1. OH-terminated α-cristobalite SiO2(101) with 4.9 single Si-OH groups per nm², band of the C-C stretch of CH3 bonded to C (one mode per cell) at the reacting site after the step O-MoCl4* + BEt3 → O-MoEtCl3* + BEt2Cl (earlier: MoCl5 binds at O-H and loses Cl as HCl), 1.6 nm² per periodic cell: r2SCAN+rVV10 (remark: such values missed their lab check in r2SCAN+rVV10; the product may have lower forms) ω_harm 980 1/cm, harmonic frequency with H replaced by D 868 1/cm